With r²SCAN+U with the gap of HSE06, with independent particles, we obtain for Cu11O26V6 in P-1 a film's extinction coefficient k at 193 nm of 1.21 and a film's refractive index n at 193 nm of 2.39. Calculations on DyGeMn in Pnma with r²SCAN, with independent particles yield a film's extinction coefficient k at 193 nm of 2.08, a film's refractive index n at 193 nm of 1.65 and a thickness for an optical density of 3 at 193 nm of 52 nm. With r²SCAN+rVV10, with independent particles, we obtain for Hg2PmTe in Cmcm a film's extinction coefficient k at 193 nm of 1.88 and a film's refractive index n at 193 nm of 1.17. With r²SCAN+rVV10, with independent particles, we obtain for Hf2SnSb3 in P21/m a film's extinction coefficient k at 193 nm of 2.68 and a film's refractive index n at 193 nm of 1.21. Calculations on Li3N4Ni4Sr3 in Immm with r²SCAN, with independent particles yield a film's extinction coefficient k at 193 nm of 0.96 and a film's refractive index n at 193 nm of 1.38. With r²SCAN, with independent particles, we obtain for Mg2FeAlPO3 in P4/nmm a film's extinction coefficient k at 193 nm of 1.07, a film's refractive index n at 193 nm of 1.89 and a thickness for an optical density of 3 at 193 nm of 99 nm. With r²SCAN, with independent particles, we obtain for CMn5Si in Cmcm a film's extinction coefficient k at 193 nm of 2.05 and a film's refractive index n at 193 nm of 1.70. With r²SCAN+rVV10, with independent particles, we obtain for BiLaSr in I4/mmm a film's extinction coefficient k at 193 nm of 1.84, a film's refractive index n at 193 nm of 1.07 and a thickness for an optical density of 3 at 193 nm of 61 nm. Calculations on half-Heusler NiSbSc with r²SCAN+rVV10 with the gap of HSE06, with independent particles yield a film's extinction coefficient k at 193 nm of 2.33 and a film's refractive index n at 193 nm of 1.50. With r²SCAN with the gap of HSE06, with independent particles, we obtain for HfPbS3 in Pnma a film's extinction coefficient k at 193 nm of 2.05 and a film's refractive index n at 193 nm of 2.00. Calculations on Gd3O7Sb in Cmcm with r²SCAN with the gap of HSE06, with independent particles yield a film's extinction coefficient k at 193 nm of 0.35 and a film's refractive index n at 193 nm of 2.51. With r²SCAN+U with the gap of HSE06, with independent particles, we obtain for MnO6Si2 in P4_2/mnm a film's extinction coefficient k at 193 nm of 1.38 and a film's refractive index n at 193 nm of 2.09. Calculations on BCrO4Sr in Pnma with r²SCAN+U with the gap of HSE06, with independent particles yield a film's extinction coefficient k at 193 nm of 0.27 and a film's refractive index n at 193 nm of 2.35. With r²SCAN, with independent particles, we obtain for Ba7In3O2 in Cmmm a film's extinction coefficient k at 193 nm of 0.99 and a film's refractive index n at 193 nm of 0.93. Calculations on K4ZnBi2 in C2221 with r²SCAN+rVV10 with the gap of HSE06, with independent particles yield a film's extinction coefficient k at 193 nm of 1.29 and a film's refractive index n at 193 nm of 0.73. With r²SCAN, with independent particles, we obtain for Al9CaFe3 in C2/m a film's extinction coefficient k at 193 nm of 2.50, a film's refractive index n at 193 nm of 0.96 and a thickness for an optical density of 3 at 193 nm of 45 nm. Calculations on PtScZn in Cmcm with r²SCAN, with independent particles yield a film's extinction coefficient k at 193 nm of 2.29, a film's refractive index n at 193 nm of 1.38 and a thickness for an optical density of 3 at 193 nm of 48 nm. With r²SCAN, with independent particles, we obtain for B2 GaRh in Pm-3m a film's extinction coefficient k at 193 nm of 2.00, a film's refractive index n at 193 nm of 2.65 and a thickness for an optical density of 3 at 193 nm of 51 nm. With r²SCAN with the gap of HSE06, with independent particles, we obtain for AlGeLiTe4 in I-4 a film's extinction coefficient k at 193 nm of 1.91 and a film's refractive index n at 193 nm of 1.83. With r²SCAN, with independent particles, we obtain for CuMg4Pd3 in R-3m a film's extinction coefficient k at 193 nm of 1.25 and a film's refractive index n at 193 nm of 0.92. Calculations on Bi4STe2 in R-3m with r²SCAN+D4, with independent particles yield a film's extinction coefficient k at 193 nm of 1.25 and a film's refractive index n at 193 nm of 0.79. Calculations on antifluorite rubidium(I) oxide with r²SCAN with the gap of HSE06, with independent particles yield a film's extinction coefficient k at 193 nm of 0.28 and a film's refractive index n at 193 nm of 1.99. With r²SCAN, with independent particles, we obtain for Co4Fe3Ge2 in P-3m1 a film's extinction coefficient k at 193 nm of 1.89 and a film's refractive index n at 193 nm of 2.04. Calculations on Fe3NiN in Pm-3m with r²SCAN, with independent particles yield a film's extinction coefficient k at 193 nm of 1.78 and a film's refractive index n at 193 nm of 1.73.